Task: estimate the r2SCAN meta-GGA result for the (110) surface of niobium nickel silicide (NbNiSi) (#216) (film 9.9 angstroms in thickness).
Answer: density of states within about 0.2 eV of the Fermi level 0.364 states/eV per atom

Task: estimate the DFT (PBE) result for silver-site nickel in CsCl-type LuAg (1 out of 16).
Answer: density of states within about 0.4 eV of the Fermi level 0.597 states/eV per atom

Task: estimate the DFT (PBEsol) result for niobium vanadium oxide (Nb<sub>3</sub>VO<sub>8</sub>) (#21).
Answer: volume 11.2 Å³ per atom

Q: What does DFT (PBE) give for the (001) surface of magnesium zinc oxide (Mg<sub>3</sub>Zn<sub>2</sub>O<sub>5</sub>) (#71) (film 15.1 angstroms in thickness)?
A: The surface energy is 1.47 J/m².

Q: What does DFT (PBE) give for alpha-tungsten disilicide(001) surface (film 11.7 angstroms in thickness)?
A: The work function is 4.49 eV.
Measurements on WSi2 (I4/mmm) find a work function of 4.62 eV.

Q: What does DFT (PBEsol) give for SrLa (P-6m2)?
A: The volume is 41.4 Å³ per atom.

Q: What does DFT (PBE) give for the (110) surface of Al (aluminum) (#225) (film 14.2 angstroms in thickness) (remark: doubtful: it includes the strain energy of another functional's geometry)?
A: The surface energy is 1.00 J/m².
As measured, Al (Fm-3m) has a mean surface energy of 0.98 J/m² (solid-vapor surface).

Task: estimate the HSE06 hybrid DFT result for Sc5InN6 (P2/m).
Answer: theoretical band gap 1.58 eV